{"formula": "Ca-doped monoclinic Hf0.5Zr0.5O2 (P21/c) with Ca on 6.25% of cation sites and charge-compensating vacancies on 3.12% of O sites", "case": "clamped to the polar phase's (111) plane at 0% biaxial strain, in its own lowest orientation, one quasi-random Hf15Zr15Ca2O62 cell", "xc": "r2SCAN+rVV10", "remark": "the monoclinic phase is strongly distorted", "effective number of nearest neighbors of Ca": 5.8, "mean bond length of calcium atoms [Å]": 2.303, "effective number of nearest neighbors of Hf": 6.1, "mean bond length of hafnium atoms [Å]": 2.110, "effective number of nearest neighbors of Zr": 6.1, "mean bond length of zirconium atoms [Å]": 2.128}
{"formula": "Pca2₁ Hf0.5Zr0.5O2 with 3.12% Ca on cation sites, compensated by vacancies on 1.56% of O sites", "case": "clamped to the polar phase's (001) plane at +2% biaxial strain, in its own lowest orientation, one quasi-random Zr16Hf15CaO63 cell", "xc": "r2SCAN+rVV10", "effective number of nearest neighbors of Ca": 5.9, "mean bond length of calcium atoms [Å]": 2.314, "effective number of nearest neighbors of Hf": 6.6, "mean bond length of hafnium atoms [Å]": 2.135, "effective number of nearest neighbors of Zr": 6.5, "mean bond length of zirconium atoms [Å]": 2.150}
{"formula": "Pca2₁ ZrO2 with 3.12% Ca on cation sites, compensated by vacancies on 1.56% of O sites", "case": "(001) film at -1% biaxial strain, one quasi-random Zr31CaO63 cell", "xc": "r2SCAN+rVV10", "effective number of nearest neighbors of Ca": 5.9, "mean bond length of calcium atoms [Å]": 2.290, "effective number of nearest neighbors of Zr": 6.7, "mean bond length of zirconium atoms [Å]": 2.136, "effective number of nearest neighbors of O": 3.4, "mean bond length of oxygen atoms [Å]": 2.137}
{"formula": "Ca-doped monoclinic HfO2 (P21/c) with Ca on 3.12% of cation sites and charge-compensating vacancies on 1.56% of O sites", "case": "clamped to the polar phase's (111) plane at +1% biaxial strain, in its own lowest orientation, one quasi-random Hf31CaO63 cell", "xc": "r2SCAN+rVV10", "effective number of nearest neighbors of Ca": 5.8, "mean bond length of calcium atoms [Å]": 2.266, "effective number of nearest neighbors of Hf": 6.6, "mean bond length of hafnium atoms [Å]": 2.116, "effective number of nearest neighbors of O": 3.4, "mean bond length of oxygen atoms [Å]": 2.115}
{"formula": "perovskite SrTiO3 with 4 Ca for Sr in 8 formula units", "case": "one quasi-random cell, (110) film clamped to the lattice of SrRuO3, space group P1", "xc": "r2SCAN+rVV10", "remark": "not checked against measurements; functionals give different space groups; for one orientation of the dopants", "effective number of neighbours coordinating calcium": 8.2, "largest calcium shift from the ideal position [Å]": 0.48, "avg. bond distance for Ti [Å]": 1.945, "d_min of Ti bonds [Å]": 1.816, "effective number of neighbours coordinating titanium": 5.5, "largest titanium shift from the ideal position [Å]": 0.19}
{"formula": "rutile TiO2 with 1 Ca for Ti and 2 F for O in 16 formula units", "case": "lowest arrangement found, stress-free, space group P1", "xc": "r2SCAN+rVV10", "remark": "not checked against measurements; the rutile cell can't hold a distortion that may lower it", "effective number of neighbours coordinating calcium": 6, "largest calcium shift from the ideal position [Å]": 0.03, "largest oxygen shift from the ideal position [Å]": 0.27, "largest fluorine shift from the ideal position [Å]": 0.24}
{"formula": "perovskite (SrTiO3)_8 containing 5 substitutional Ca at Sr positions", "case": "one quasi-random cell, stress-free, space group Pm", "xc": "r2SCAN+rVV10", "remark": "not checked against measurements", "effective number of neighbours coordinating calcium": 8.4, "largest calcium shift from the ideal position [Å]": 0.25, "avg. bond distance for Ti [Å]": 1.949, "d_min of Ti bonds [Å]": 1.887, "effective number of neighbours coordinating titanium": 5.9, "largest titanium shift from the ideal position [Å]": 0.09}
{"formula": "polar orthorhombic (Pca21) Hf0.5Zr0.5O2 with Ca on 6.25% of the cation sites and compensating vacancies on 3.12% of the O sites", "case": "stress-free, one quasi-random Hf15Zr15Ca2O62 cell", "xc": "r2SCAN+rVV10", "effective number of nearest neighbors of Ca": 5.9, "mean bond length of calcium atoms [Å]": 2.309, "effective number of nearest neighbors of Hf": 6.6, "mean bond length of hafnium atoms [Å]": 2.125, "effective number of nearest neighbors of Zr": 6.5, "mean bond length of zirconium atoms [Å]": 2.138}
{"formula": "perovskite SrTiO3 with 4 Ca for Sr in 8 formula units", "case": "one quasi-random cell, stress-free, space group Pmm2", "xc": "r2SCAN+rVV10", "remark": "not checked against measurements", "effective number of neighbours coordinating calcium": 8.2, "largest calcium shift from the ideal position [Å]": 0.50, "avg. bond distance for Ti [Å]": 1.937, "d_min of Ti bonds [Å]": 1.819, "effective number of neighbours coordinating titanium": 5.6, "largest titanium shift from the ideal position [Å]": 0.19}
{"formula": "wurtzite-structure Al0.67Sc0.33N containing 4.17 at.% calcium and 4.17 at.% silicon relative to total cations", "case": "stress-free, one quasi-random Al28Sc16Si2Ca2N48 cell", "xc": "r2SCAN+rVV10", "effective number of nearest neighbors of Ca": 4.0, "mean bond length of calcium atoms [Å]": 2.245, "effective number of nearest neighbors of N": 3.7, "mean bond length of nitrogen atoms [Å]": 1.944}
{"formula": "antipolar orthorhombic (Pbca) Hf0.5Zr0.5O2 with Ca on 6.25% of the cation sites and W on 6.25% of the cation sites", "case": "stress-free, one quasi-random Hf14Zr14Ca2W2O64 cell", "xc": "r2SCAN+rVV10", "effective number of nearest neighbors of Ca": 6.8, "mean bond length of calcium atoms [Å]": 2.300, "effective number of nearest neighbors of Hf": 6.7, "mean bond length of hafnium atoms [Å]": 2.132, "effective number of nearest neighbors of Zr": 6.7, "mean bond length of zirconium atoms [Å]": 2.143}
{"formula": "Ca-doped monoclinic HfO2 (P21/c) with Ca on 6.25% of cation sites and charge-compensating vacancies on 3.12% of O sites", "case": "clamped to the polar phase's (001) plane at -2% biaxial strain, in its own lowest orientation, one quasi-random Hf30Ca2O62 cell", "xc": "r2SCAN+rVV10", "effective number of nearest neighbors of Ca": 5.7, "mean bond length of calcium atoms [Å]": 2.242, "effective number of nearest neighbors of Hf": 6.5, "mean bond length of hafnium atoms [Å]": 2.102, "effective number of nearest neighbors of O": 3.4, "mean bond length of oxygen atoms [Å]": 2.107}